DFT results

According to DFT-HSE06, an O vacancy defect near the interface of an amorphous SiO2 film with a β-Ga2O3(-201) substrate (β-Ga2O3 side of interface 1, 3.7 Å deep, site bound to 3 Ga atoms) (remark: one site in one model; a nearby site is lower; a lower state of another sort isn't counted; not converged with the cell's size; this method missed its lab check) has an effective correlation energy U (charge +1) of -0.68 eV.

At the DFT-r2SCAN level, In on Hf's site near the interface of amorphous HfO2 on amorphous InGaZn4O7 (2.6 Å into the amorphous HfO2 from interface 1, at a site bonded to 7 O) (remark: one site in one model; includes a wider rearrangement of the stack; involves a charge at which the stack's own anions bond to each other; the same calculation in HSE06 missed its lab check) shows an effective correlation energy U (charge 0) of -0.13 eV.